| Crystal | Space group | Case | Method | Remark | Result |
|---|---|---|---|---|---|
| NaY2FeO6 | R-3, No. 148 | uniaxial strain ε = -1.5% along [0001] | r²SCAN | - | average transverse strain 0.146 % |
| NbMoN2 | P-3m1, No. 164 | - | WC | - | density of states within about 0.2 eV of the Fermi energy 0.399 states/eV per atom |
| ordered LiCl0.5Br0.5 | R-3m, No. 166 | [1-100], [0001] shear strain component = +2.25% | HSE06@PBE | - | calculated band gap 6.10 eV |
| ordered Sc0.75Ga0.25N | P4/mmm, No. 123 | at the lattice parameters of Sc3InN4 | PET-OMat-S (machine-learned potential) | without LO-TO splitting | highest Γ-point phonon frequency 592 cm⁻¹ |